| Formula | System | Method | Remark | Ga 1s binding energy shift without final-state effects, relative to the Ga average in the defect-free film [eV] | Initial-state chemical shift of the Ga 1s XPS binding energy from the same atom's defect-free value [eV] |
|---|---|---|---|---|---|
| amorphous InGaZnO4 of low density (5.24 g/cm³) | Ga atom (bonded to 4 O; 3.80 Å from the defect) at an O vacancy holding one H (charge -1; as H on metal; the missing O was bonded to 1 Ga and 2 Zn; nearest metals Zn at 1.3 Å, Zn at 1.6 Å, Ga at 1.7 Å, In at 3.1 Å and Zn at 3.5 Å) | r2SCAN meta-GGA | not checked against measurements; a learned potential made the glass; metals trap two of the electrons, and in HSE06 such forms are almost never as stable as charge +1; without the cell's charged background, about 0.2 eV higher per unit of positive charge; with the core hole its sign may differ | -0.10 | 0.12 |